Simulation summary

Y6MgRu2 (Immm) / r2SCAN / modulus of elasticity in shear 27.0 GPa / Young's modulus 70.1 GPa / Poisson coefficient 0.30 / density 5.28 g/cm3 / inverse volume compressibility 57.8 GPa / universal anisotropy 0.06
C$_4$H$_6$O$_6$ (P$\bar{1}$) / r2SCAN+rVV10 / modulus of elasticity in shear 16.5 GPa / Young's modulus 41.2 GPa / Poisson coefficient 0.25 / density 1.94 g/cm3 / inverse volume compressibility 21.0 GPa / universal anisotropy 4.9
NiHfAs$_2$ (P4/nmm) / r2SCAN / modulus of elasticity in shear 61.5 GPa / Young's modulus 161 GPa / Poisson coefficient 0.31 / density 10.1 g/cm3 / inverse volume compressibility 145 GPa / universal anisotropy 0.16
Al$_5$IrNiSr (Imm2) / r2SCAN / modulus of elasticity in shear 50.7 GPa / Young's modulus 126 GPa / Poisson coefficient 0.24 / density 5.39 g/cm3 / inverse volume compressibility 78.1 GPa / universal anisotropy 0.37
PtPdZr$_2$ (Pmn2$_1$) / r2SCAN / modulus of elasticity in shear 42.1 GPa / Young's modulus 116 GPa / Poisson coefficient 0.38 / density 10.5 g/cm3 / inverse volume compressibility 159 GPa / universal anisotropy 1.1
SrSiAs2 (I-42d) / r2SCAN+rVV10 / modulus of elasticity in shear 23.1 GPa / Young's modulus 60.5 GPa / Poisson coefficient 0.31 / density 4.40 g/cm3 / inverse volume compressibility 46.4 GPa / universal anisotropy 0.92
YCl$_3$O$_{12}$ (P6$_3$/m) / r2SCAN / modulus of elasticity in shear 14.1 GPa / Young's modulus 37.4 GPa / Poisson coefficient 0.32 / density 2.97 g/cm3 / inverse volume compressibility 31.7 GPa / universal anisotropy 0.64
AgBa$_4$Sb$_3$O$_{12}$ (Im$\bar{3}$m) / r2SCAN / modulus of elasticity in shear 64.4 GPa / Young's modulus 166 GPa / Poisson coefficient 0.29 / density 6.90 g/cm3 / inverse volume compressibility 129 GPa / universal anisotropy 0.03
PdTi$_3$N (I4/mcm) / r2SCAN / modulus of elasticity in shear 94.9 GPa / Young's modulus 245 GPa / Poisson coefficient 0.29 / density 6.42 g/cm3 / inverse volume compressibility 195 GPa / universal anisotropy 0.15
WBa$_3$O$_6$ (P$\bar{1}$) / r2SCAN / modulus of elasticity in shear 27.1 GPa / Young's modulus 73.5 GPa / Poisson coefficient 0.35 / density 6.61 g/cm3 / inverse volume compressibility 81.7 GPa / universal anisotropy 2.3
SnGeSe$_2$ (Pmn2$_1$) / r2SCAN+rVV10 / modulus of elasticity in shear 20.1 GPa / Young's modulus 49.3 GPa / Poisson coefficient 0.23 / density 5.72 g/cm3 / inverse volume compressibility 28.0 GPa / universal anisotropy 1.5
Zr$_6$CrI$_{12}$ (R$\bar{3}$) / r2SCAN+rVV10 / modulus of elasticity in shear 16.2 GPa / Young's modulus 38.9 GPa / Poisson coefficient 0.20 / density 5.46 g/cm3 / inverse volume compressibility 21.4 GPa / universal anisotropy 0.09